an unsupported (011) nanosheet comprising 8 cationic layers of orthorhombic Pca21-HfO2 (polar axis: c, adsorbed H2O: 1 per face, cell area: 37 Å²) was studied in LDA on r²SCAN+rVV10 geometries (remark: the same calculation in r2SCAN+rVV10 missed its lab check; includes the effect of the field from its faces' net charge; rough, as the bare film leaves this phase), where its energy change from the bare film (per H2O taken up, negative if favorable) equals -1.367 eV.

a regular Si–O bond near the a-SiO2/a-InGaZnO4 interface (model 2) (2.1 Å into the amorphous SiO2 from interface 1, total charge 0, reaction: Si-O + H2 → Si-H + H-O) was studied in HISS (remark: one path at one site in one model; may include a change elsewhere in the stack; not checked against measurements), where its energy of the transition state relative to the neutral site alone and H2 in the gas equals 2.77 eV and its energy of the final state relative to the neutral site alone and H2 in the gas equals 1.87 eV.

SiH3SiHSiH3 adsorbed on the (10-12) facet of NbSi2 with Si as the terminating layer was studied in optB88-vdW//rev-vdW-DF2 (remark: the same calculation in rev-vdW-DF2 missed its lab check; some starts fell apart, so it may be short-lived), where its formation energy (against SiH4(g) and H2(g)) equals -1.25 eV.

An O atom (bonded to C, and to Ru of the surface; one of 3 alike) of intact adsorbed tricarbonyl(1,3-cyclohexadiene)ruthenium on clean (110) surface of RuAl (surface coverage 1.00 nm⁻²) was studied in r²SCAN on r²SCAN+rVV10 geometries, where its Bader charge of O (ground state) equals -1.14 e, its Bader charge of O (with the core hole, counting its charge) equals -0.76 e, its adsorbate's gain of Bader electrons with the core hole (which overstates the charge transfer) equals 0.89 and its range of the initial-state O 1s shifts over the like atoms (highest less lowest) equals 0.07 eV.

Within r²SCAN + T-matrix and Boltzmann transport, nitrogen-site arsenic in zinc-blende BN (1 × 10²⁰ neutral defects per cubic centimeter) (remark: this method missed its lab check) is found to have a mean phonon-defect scattering rate from the mass change alone (3 THz) of 0.65 ns⁻¹, a mean phonon-defect scattering rate from the mass change alone (4 THz) of 2.5 ns⁻¹, a mean phonon-defect scattering rate from the mass change alone (6 THz) of 26 ns⁻¹, a mean phonon-defect scattering rate from the mass change alone (8 THz) of 280 ns⁻¹, a mean phonon-defect scattering rate from the mass change alone (12 THz) of 140 ns⁻¹ and a mean phonon-defect scattering rate from the mass change alone (16 THz) of 71 ns⁻¹.

Within DFT (r2SCAN), C on N's site in beta-Si3N4 [P63/m] (on the N site with 3 Si neighbours at a mean 1.73 Å, net spin 0 μB at charge +1 and 1 μB at charge 0) (remark: a lower electronic state was found; such energies were too low in their lab check) is found to have a vertical emission energy if radiative (electron capture at charge +1) of 1.31 eV and a vertical photoionization energy (hole release from charge +1) of 3.67 eV.

A surface In atom (bonded to 4 O, and to Cl of the adsorbate; 1.3 Å below the adsorbate-free surface's top heavy atom) beside reacted HCl (split into Cl (on In) and H (on O)) on amorphous InGaZnO4 with 6.9 OH groups/nm² (surface coverage 0.86 nm⁻²) was studied in r²SCAN+rVV10 (remark: one small patch, and a learned potential made the glass; the surface is metastable, as it has a lower form; other products may be lower), where its shortest bond length In-O equals 2.03 Å, its longest bond length In-O equals 2.22 Å and its bond length In-Cl (to the adsorbate) equals 2.46 Å.

SrTiO3 perovskite (P1 phase, (111) thin film with -0.5% in-plane biaxial strain, axes apc ≤ bpc ≤ cpc) was studied in DFT (PBEsol) (remark: not checked against measurements; functionals disagree on whether it's polar; its symmetry isn't settled; omits the quantum motion that keeps real SrTiO3 non-polar), where its mean polar displacement of Ti along a equals 0.039 Å, its mean polar displacement of Ti along b equals 0.042 Å and its mean polar displacement of Ti along c equals 0.020 Å.

(0001)-oriented wurtzite Al0.67Sc0.33N between shorted (111)-oriented platinum electrodes (8 cation planes thick, ordered alloy with zigzag chains of the rarer cation, fcc Pt strained to fit the film, abrupt single-domain model, with 1/3 N removed for each outermost cation at its top interface, polarized away from the top interface, at the interface that the polarization points away from) was studied in r²SCAN+rVV10 (remark: not checked against measurements), where its distance from the film's outermost cations to the electrode's first plane equals 2.28 Å, its buckling of the electrode's first plane equals 0.83 Å, its Bader charge of the nearer half of the electrode equals -4.89 e/nm², its mean Bader charge of the film's outermost N equals -1.85 e and its greatest height of the film's N beyond its outermost cations equals 0.37 Å.

Within DFT (r2SCAN), interstitial O in a stack of monoclinic HfO2(010) between W(110) electrodes with 5.6 more O per nm² (1.3 Å from the electrode's outer plane at interface 2, 9.4×10¹³ per cm²) (remark: one site in one model) is found to have a number of Bader electrons that the electrode gains from the defect of -1.07, a length of the O atom's shortest bond, to W of 2.07 Å and a Bader charge of the O atom of -1.27 e.

the Co⁺ + O2CH⁻ ion-pair channel in electron collisions with gas-phase Co(O2CH) was studied in ωB97M-V//ωB97X-D3(BJ) (remark: not checked against measurements; the double hybrid and the other functionals disagree), where its thermochemical threshold energy at 0 K equals 7.95 eV.

free-standing monolayer 1H-MoS2 at 2% biaxial tension with two S vacancies, one in each face and as close as possible, plus one adsorbed Mo atom was studied in r²SCAN+rVV10 (remark: not checked against measurements; leaving the opening costs more), where its barrier to pass through the sheet from where it lands equals 1.93 eV.

wurtzite Al0.75Sc0.25N with Be on 8.33% of the cation sites and O on 8.33% of the anion sites (unstressed single-domain crystal, disorder represented by a single Al32Sc12Be4N44O4 quasirandom cell) was studied in DFT (r2SCAN) (remark: not checked against measurements), where its piezoelectric constant e33 equals 2.26 C/m², its piezoelectric constant e31 equals -0.55 C/m², its piezoelectric constant e15 equals -0.21 C/m² and its piezoelectric constant e31,f of a clamped film equals -1.66 C/m².

Within HSE06 on r²SCAN geometries, Si3Ge (P-4m2) with P on 4.17% of the Si sites (1.5×10²¹ cm⁻³) (ordered alloy, periodic array of neutral dopants, site beside 4 Si, at the undoped r2SCAN lattice, site symmetry -42m, no spin-orbit coupling) (remark: this method missed its lab check; another form is close in energy, and other methods may prefer it; the sampled k-points may miss some valleys) is found to have a Fermi level above the valence band edge of 1.438 eV, an optical effective mass of the electrons of 0.454 m_e and a unscreened plasma energy of 2.14 eV.

A surface Al atom (bonded to 3 O, and to Cl of the adsorbate; 0.7 Å above the adsorbate-free surface's top heavy atom) beside intact adsorbed MoOCl4 on bare, unpassivated (0001) surface of the α polymorph of Al2O3 (surface coverage 0.73 nm⁻²) was studied in r²SCAN on r²SCAN+rVV10 geometries (remark: partly dissociated, with a bond stretched by over 18%; a bond of the surface opens), where its Bader charge of Al (ground state) equals 2.47 e and its Bader charge of Al (with the core hole, counting its charge) equals 2.88 e.

Within a collision-limit estimate on CCSD(T)//PBE0-D3(BJ) with Lindemann falloff, the gas-phase reaction CH3F → CH3 + F (remark: not checked against measurements) is found to have a log10 of an upper bound on the rate constant in s⁻¹ (300 °C, in 100 Pa of N2) of -27.9.

The etch step (*O)2Si(OH)2 + H3PO4(g) → (*O)Si(OH)2(OPO(OH)2) + *OH (H3PO4 breaking the Si-O back bond; once the site has reacted with 1 H2O) on amorphous SiO2 with a surface OH density of 4.1 nm⁻² (initial d(Si-O) = 1.61, 1.63, 1.63, 1.63 Å at the reacting Si, 1.63 Å bond broken, cell area 1.45 nm²) was studied in HSE06-D3(BJ)//r²SCAN+rVV10 with a CCSD(T) cluster correction (remark: r2SCAN+rVV10 missed its lab check on barriers; a higher saddle may lie on the way; one patch of a glass that a learned potential made; one site of one small amorphous model; the surface is metastable, as it has a lower form), where its activation barrier (from the adsorbed state) equals 1.25 eV, its transition-state energy (relative to the separated reactants) equals -0.17 eV and its reverse barrier equals 0.75 eV.

Within rev-vdW-DF2, CoCl on CoSi2(111) with Si termination and an Co precoverage of 2.7 per nm² (in-plane cell area 1.12 nm²) (remark: the program warned about an electronic state) is found to have a net Bader charge on the adsorbate of -0.57 e, a work function change on adsorption of 0.18 eV and a highest harmonic wavenumber of the adsorbate of 227 cm-1.

Within r²SCAN + T-matrix and Boltzmann transport, F on Sb's site in zinc-blende GaSb [F-43m] (neutral, F relaxed off the site, like an interstitial beside a vacancy, 1e20 defects/cm³, 300 K, relaxation-time approximation) (remark: this method missed its lab check) is found to have a phonon frequency (below which 50% of the heat is carried) of 0.90 THz and a phonon mean free path (below which 50% of the heat is carried) of 360 nm.

The reaction H* + H* → H2(g) (recombinative desorption; both atoms leave one Si atom) with both atoms from the first of two neighbouring top atoms that aren't dimerised (SiH-H and SiH-H) on H-terminated Si(001)-(2×1) under +1.5% biaxial strain (A = 2.44 nm² per surface cell) was studied in rev-vdW-DF2//r²SCAN+rVV10 (remark: not checked against measurements), where its reaction energy (to the separated products) equals 1.56 eV and its reaction energy (to the adsorbed products, before desorption) equals 1.72 eV.

Within PBE0-D3(BJ)//ωB97X-D3(BJ), the gas-phase electron-impact dissociative ionization e + C2Cl4 → CCl2⁺ + CCl2 + 2e (parent molecule: tetrachloroethylene) is found to have a thermochemical threshold energy at 0 K of 14.07 eV.

L12 TiIr3 [Pm-3m] (r2SCAN structure) was studied in r²SCAN + spin-orbit coupling, where its ballistic conductance per area (across the (001) plane) equals 0.879 ×10¹⁵ S/m², its ballistic conductance per area (across the (110) plane) equals 0.858 ×10¹⁵ S/m² and its ballistic conductance per area (across the (111) plane) equals 0.861 ×10¹⁵ S/m².

the vapor-phase conversion of TaF5 and Zn(C2H5)2 into Ta(C2H5)F4 and Zn(C2H5)F by exchange of ligands was studied in ωB97M-V//ωB97X-D3(BJ) (remark: not checked against measurements), where its reaction enthalpy at 298 K equals 43.0 kJ/mol, its Gibbs energy of reaction at 100 °C and 1 bar equals 40.0 kJ/mol, its Gibbs energy of reaction at 200 °C and 1 bar equals 38.9 kJ/mol, its Gibbs energy of reaction at 300 °C and 1 bar equals 37.8 kJ/mol and its Gibbs energy of reaction at 400 °C and 1 bar equals 36.6 kJ/mol.

Within DFT (r2SCAN), C at the Σ27 (115)[1-10] symmetric tilt grain boundary in fcc Cu (most stable site, one solute atom per 1.00 nm²) is found to have a shortest C-Cu distance from the solute of 1.96 Å, a Bader charge of the C solute of -1.03 e and a Voronoi volume of the C solute of 7.2 Å³.